Hf2CN in R-3m, +1% biaxial strain in the (0001) plane
functional: MACE-MPA-0 (machine-learned potential)
average volume per atom: 12.1 Å3/atom

TaMo3S4Se4 in P3m1, -1% biaxial strain in the (0001) plane
functional: GFN1-xTB (tight binding)
remark: doubtful: it relaxed to a cell whose proportions differ from the given one's by over 8%
average volume per atom: 18.3 Å3/atom